Calculated properties

With r²SCAN with semicore states, we obtain for the 12 Zn atoms in amorphous In-Zn oxide (In:Zn = 5:1) (defect-free, quenched sample 7) (remark: such values missed their lab check; a learned potential made the glass) a mean absolute ⁶⁷Zn NQCC (C_Q) over all Zn nuclei of 22.0 MHz, a mean absolute ⁶⁷Zn quadrupolar coupling constant C_Q over the 8 sites coordinated by 4 O atoms of 22.6 MHz and a mean absolute ⁶⁷Zn quadrupolar coupling constant C_Q over the 4 sites coordinated by 5 O atoms of 20.8 MHz.